## orthorhombic CdYCsSe3 [Cmcm, orthorhombic], (010) surface plane
DFT-r2SCAN results
surface energy γ: 0.22 J m⁻²

## monoclinic Zn3As2O8 [P21/c, monoclinic], (011) surface plane
DFT-r2SCAN results
surface energy γ: 0.50 J m⁻²

## monoclinic WNa3N3 [Cc, monoclinic], (11-1) surface plane
DFT-r2SCAN results
surface energy γ: 0.83 J m⁻²

## orthorhombic InRh3Mg2 [Cmmm, orthorhombic], (100) surface plane
DFT-r2SCAN results
surface energy γ: 1.72 J m⁻²